Computed values

formula  symmetry  system  method  remark  result
Ag₂MgGeO₄  I4̄  Co_Mg defect  r²SCAN with HSE06 band edges  further charges may be stable  PL band width W(300 K) for hole capture by the 0 state 0.45 eV
Ba₄In₂Te₂Se₅  P4/mbm  V_Te defect  r²SCAN+rVV10 with HSE06 band edges  further charges may be stable  PL band width W(300 K) for hole capture by the -1 state 0.40 eV